Calculated properties

Calculations on a Zn atom (bonded to 4 O; 3.33 Å from the defect) at interstitial H (charge -1; as a hydroxyl; nearest metals Ga at 2.4 Å, Zn at 2.6 Å, In at 2.8 Å, Ga at 3.1 Å and Zn at 3.3 Å) in amorphous InGaZnO4 with r²SCAN (remark: such values missed their lab check; a learned potential made the glass; metals trap two of the electrons, and in HSE06 such forms are almost never as stable as charge +1; includes a lasting rearrangement of the glass) yield a C_Q(⁶⁷Zn) of 27.6 MHz and a η_Q of 0.13.
With r2SCAN+rVV10, we obtain for a free-standing α-Al2O3(11-20) slab (corundum, R-3c) with 6 cation layers (Miller indices referred to a 4.8 × 4.8 × 13.0 Å cell, 2 H2O adsorbed per 36 Å² surface cell on each side) (remark: not checked against measurements) an average cation Bader charge in cation layer 1 from the surface (averaged over both surfaces) of 2.51 e, an average cation Bader charge in cation layer 2 from the surface (averaged over both surfaces) of 2.52 e and an average cation Bader charge in cation layer 3 from the surface (averaged over both surfaces) of 2.52 e.
With optB88-vdW//rev-vdW-DF2, we obtain for the reaction Ti(CH2)(CH3)Cp2* → Ti(CH3)Cp2* + CH2* on Si-terminated C54-TiSi2(111) (remark: the same calculation in rev-vdW-DF2 missed its lab check) an intrinsic activation energy of the surface step, from the adsorbed reactant of 0.66 eV.
With HSE06-D3(BJ)//r2SCAN+rVV10, we obtain for the etch step (*O)3SiBr + HF(g) + H2O(g) → (*O)3SiF + HBr(g) + H2O(g) (HF replacing Br, with H2O as the proton's relay) on hydroxylated (101) face of α-cristobalite (SiO2) bearing 4.9 Q³ silanols per nm² (supercell cross-section 1.63 nm²) a computed band gap of the thin slab before the reaction step, including surface states of 7.19 eV, a highest occupied level of the slab relative to the vacuum level before reaction of -8.63 eV, a lowest unoccupied level of the slab relative to the vacuum level before reaction of -1.44 eV, a computed electronic gap of the thin product slab (surface states included, no gas-phase products present) of 7.74 eV, a highest occupied eigenvalue of the reacted slab, referenced to the vacuum level, with no gas-phase products present of -9.14 eV and a lowest unoccupied orbital energy ε_LUMO of the slab relative to E_vac (post-step, any volatile product removed) of -1.40 eV.